{"compound": "bare W(110) versus amorphous Si3N4 with 4.3 NH2 and 4.3 NH per nm²", "system": "initial uptake of HfCl4 after the inhibitor 1,2,4-triazole (100 Pa; a layer with a one-molecule gap in each cell wherever it stays), precursor at 10 Pa", "method": "transition-state theory on optB88-vdW//r2SCAN+rVV10 (no better than guessing on published processes)", "remark": "r2SCAN+rVV10 missed its lab check on sticking probabilities; first steps on ideal surfaces, not a film's selectivity; one patch of a glass that a learned potential made; the slab has a lower form; this approach missed its lab check on selectivity; uptake on Si3N4 may be too high; uptake on W(110) may be too high", "log10 of the uptake rate on W(110) over that on Si3N4 (150 °C)": 0.0, "log10 of the uptake rate on W(110) over that on Si3N4 (250 °C)": 0.0}